DFT results

- amorphous InGaZnO4 generated with a cooling rate of 270 K/ps, O atom (bonded to 1 In, 1 Ga and 1 Zn; 3.41 Å from the defect) at an O vacancy (charge 0; the missing O was bonded to 1 In, 1 Ga and 1 Zn; nearest metals Ga at 1.6 Å, In at 2.4 Å, Zn at 2.5 Å, Zn at 2.8 Å and In at 3.0 Å): HSE06 on r²SCAN geometries (remark: such values missed their lab check; a learned potential made the glass; it may ionize in a larger cell) ¹⁷O NMR quadrupolar coupling parameter C_Q 5.23 MHz